Simulation summary

According to r2SCAN, Nb5MoC3B3 [P3m1] has a lattice constant a of 3.264 Å, a lattice constant c of 15.05 Å, a density of 7.524 g/cm³, a mean distance to the nearest neighbour of 2.204 Å and a longest distance from B to its first shell of neighbours of 2.654 Å.